According to r2SCAN, Ru at the Σ5 (210)[001] symmetric tilt grain boundary in bcc Mo (most stable site, one solute atom per 0.89 nm²) has a nearest Mo neighbour distance from the Ru solute of 2.51 Å, a q_Bader of the Ru solute of -0.88 e and a V_Voronoi of the Ru solute of 15.2 Å^3.